{"compound": "Mo15Sr", "space_group": "R-3m", "system": "near configuration", "method": "hybrid DFT (HSE06)", "remark": "doubtful: it includes the strain energy of another functional's geometry", "defect–defect interaction energy (negative if attractive) [eV]": -0.899}
{"compound": "Pt3BSi8P6", "space_group": "P1", "system": "middle dopant–dopant configuration", "method": "DFT (PBEsol)", "remark": "doubtful: this method may have relaxed the cell to another structure than the given one", "defect–defect interaction energy (negative if attractive) [eV]": 0.331}
{"compound": "Al4Ga4ON7", "space_group": "Cm", "system": "pair in the far arrangement", "method": "SCAN+rVV10", "remark": "doubtful: it includes the strain energy of another functional's geometry", "defect–defect interaction energy (negative if attractive) [eV]": 0.239}
{"compound": "La3Zn8GaIn3", "space_group": "P1", "system": "close pair", "method": "r²SCAN+SOC", "remark": "doubtful: it includes the strain energy of another functional's geometry", "defect–defect interaction energy (negative if attractive) [eV]": 0.053}
{"compound": "ErY5O9", "space_group": "P31m", "system": "middle dopant–dopant configuration", "method": "DFT (PBEsol)", "remark": "doubtful", "defect–defect interaction energy (negative if attractive) [eV]": 0.100}
{"compound": "Ge2Si13As", "space_group": "P1", "system": "middle dopant–dopant configuration", "method": "PET-OMAD-S (machine-learned potential)", "defect–defect interaction energy (negative if attractive) [eV]": 0.292}
{"compound": "Ca4Y7PbO16", "space_group": "C2", "system": "middle pair", "method": "DFT (r2SCAN)", "defect–defect interaction energy (negative if attractive) [eV]": -0.615}
{"compound": "Zn2Sn4Cd2O7N", "space_group": "P1", "system": "near configuration", "method": "r²SCAN+rVV10", "remark": "doubtful: the reference from which the result counts may be unsound", "defect–defect interaction energy (negative if attractive) [eV]": 0.238}
{"compound": "Zn3Mn3Ba3Se8S", "space_group": "P1", "system": "middle dopant–dopant configuration", "method": "r²SCAN+rVV10", "remark": "not the ground state; doubtful: it includes the strain energy of another functional's geometry", "defect–defect interaction energy (negative if attractive) [eV]": 0.012}
{"compound": "SbSe11Cl6", "space_group": "P1", "system": "middle pair", "method": "HSE06+D3(BJ)", "remark": "doubtful: it includes the strain energy of another functional's geometry", "defect–defect interaction energy (negative if attractive) [eV]": 0.004}
{"compound": "Ge3Ga2Si31", "space_group": "Cm", "system": "near configuration", "method": "GFN1-xTB (tight binding)", "defect–defect interaction energy (negative if attractive) [eV]": -0.204}
{"compound": "Zn2Hg3Mg2SbTe6", "space_group": "P1", "system": "pair in the far arrangement", "method": "PET-OMAD-S (machine-learned potential)", "remark": "doubtful: the cells may differ in a second way, such as a distortion that only some of them made, so their differences needn't come from the stated change", "defect–defect interaction energy (negative if attractive) [eV]": 0.396}
{"compound": "Al6GaZn5Hf4", "space_group": "Fmmm", "system": "middle dopant–dopant configuration", "method": "DFT (r2SCAN)", "remark": "doubtful", "defect–defect interaction energy (negative if attractive) [eV]": 0.006}
{"compound": "GaAl5Pt8Ca4Si2", "space_group": "Cmm2", "system": "pair in the far arrangement", "method": "hybrid DFT (HSE06)", "remark": "doubtful: it includes the strain energy of another functional's geometry", "defect–defect interaction energy (negative if attractive) [eV]": 0.001}
{"compound": "Al2In5CdSb8", "space_group": "C2", "system": "near configuration", "method": "DFT (PBEsol)", "remark": "doubtful", "defect–defect interaction energy (negative if attractive) [eV]": 0.109}
{"compound": "Sr2In4O7N", "space_group": "P1", "system": "close pair", "method": "r²SCANh", "remark": "doubtful: it includes the strain energy of another functional's geometry", "defect–defect interaction energy (negative if attractive) [eV]": -0.007}
{"compound": "Ga7Al7O12F2", "space_group": "R-3", "system": "far pair", "method": "r²SCAN+SOC", "remark": "doubtful: it includes the strain energy of another functional's geometry", "defect–defect interaction energy (negative if attractive) [eV]": 0.312}
{"compound": "Ta7PbW8", "space_group": "C2/m", "system": "close pair", "method": "HSE03", "remark": "doubtful: it includes the strain energy of another functional's geometry", "defect–defect interaction energy (negative if attractive) [eV]": -0.196}
{"compound": "Zn2Pd4Pt2TaSc7", "space_group": "R3m", "system": "pair in the far arrangement", "method": "r²SCAN+D3(BJ)", "remark": "doubtful: the cells may differ in a second way, such as a distortion that only some of them made, so their differences needn't come from the stated change", "defect–defect interaction energy (negative if attractive) [eV]": -0.466}
{"compound": "Ga2Zn2AuMg11", "space_group": "P1", "system": "middle dopant–dopant configuration", "method": "hybrid DFT (HSE06)", "remark": "doubtful: it includes the strain energy of another functional's geometry", "defect–defect interaction energy (negative if attractive) [eV]": -0.146}
{"compound": "Ga4BiTi7N4", "space_group": "Cm", "system": "near configuration", "method": "PET-OMAD-S (machine-learned potential)", "defect–defect interaction energy (negative if attractive) [eV]": -2.155}
{"compound": "SnIn7La4Ca2Sr2", "space_group": "Cm", "system": "middle dopant–dopant configuration", "method": "r²SCAN+SOC", "remark": "doubtful: it includes the strain energy of another functional's geometry", "defect–defect interaction energy (negative if attractive) [eV]": 0.094}
{"compound": "Hf9Se2S16", "space_group": "C2/m", "system": "middle dopant–dopant configuration", "method": "PET-OMat-S (machine-learned potential)", "remark": "doubtful: it includes the strain energy of another functional's geometry", "defect–defect interaction energy (negative if attractive) [eV]": -0.006}
{"compound": "Ni12Au2Co13", "space_group": "Cm", "system": "near configuration", "method": "r²SCAN+rVV10", "remark": "doubtful: it includes the strain energy of another functional's geometry", "defect–defect interaction energy (negative if attractive) [eV]": -0.093}